DFT results

C6Si5Sn (P3m1) by DFT-PBE -> calculated E_g (direct) 2.476 eV
CuAu-ordered GaInSb2 by DFT (LDA) (remark: doubtful: it includes the strain energy of another functional's geometry) -> E − E(P3m1) -15.92 meV/atom
Co4InTl intermetallic (P-6m2), pressurized to 6 GPa by DFT-r2SCAN -> DOS within ~0.2 eV of E_F 1.246 states/eV per atom, spin polarization near E_F -72.34 %, largest on-site spin moment 1.901 Bohr magnetons
Mn2IrPd (P4/mmm) by revPBE (remark: not the ground state) -> DOS within ~0.2 eV of E_F 0.704 states/eV per atom, Fermi-surface average of v_F 3.178 10⁵ m/s, spin polarization near E_F 48.19 %, largest on-site spin moment 3.740 Bohr magnetons